Computed values

Calculations on the initial uptake of Mo(CO)6 after the inhibitor benzotriazole (100 Pa; a full layer wherever it stays) on bare W(110) versus amorphous Si$_3$N$_4$ with 4.3 NH$_2$ and 4.3 NH per nm² (precursor at 10 Pa) with transition-state theory on r²SCAN+rVV10 (no better than guessing on published processes) (remark: this method missed its lab check on sticking probabilities; first steps on ideal surfaces, not a film's selectivity; one patch of a glass that a learned potential made; the slab has a lower form; this approach missed its lab check on selectivity; uptake on W(110) is rough) yield a log10 of the ratio of the uptake rate on W(110) to that on Si$_3$N$_4$ at 150 °C of 18.2 and a log10 of the ratio of the uptake rate on W(110) to that on Si$_3$N$_4$ at 250 °C of 14.7.